First-principles data

compound; symmetry; case; theory; mean atomic volume [Å³/atom]
Lu1 O6 Sc3; Ibca, orthorhombic; -; DFT-r2SCAN; 12
BaCa2(AsO4)2; R-3; -; DFT-r2SCAN; 14
Ba2Fe3PdAs4; Ibam; -; DFT-r2SCAN; 22
PtSi2As4; P-3; -; r2SCAN+rVV10; 21
Cr2 O10 Si1 Ti3; C2, monoclinic; -; r2SCAN+U; 12
BaAuGaSe3; P4cc; -; DFT-r2SCAN; 27
Ru2Si; Pnma; no spin; DFT-r2SCAN; 13
SrScBrO6; P312; -; DFT-r2SCAN; 14
Cr1 O3 Sb1; R-3, rhombohedral; -; r2SCAN+U+rVV10; 15
GaAlTeS; R3m; -; r2SCAN+rVV10; 26
In2 O5 Ta1; P-1, triclinic; -; DFT-r2SCAN; 13
As2 Se1 Sn4; C2/m, monoclinic; -; r2SCAN+rVV10; 26
Ge2 N4 Ti1; Pnma, orthorhombic; -; r2SCAN+rVV10; 12
Be1 Ni2 Si2; P-3m1, trigonal; -; DFT-r2SCAN; 11
Ga2 Ge7; P-3m1, trigonal; -; DFT-r2SCAN; 22
As2 Ni2 Zn1; R-3m, rhombohedral; -; r2SCAN+rVV10; 16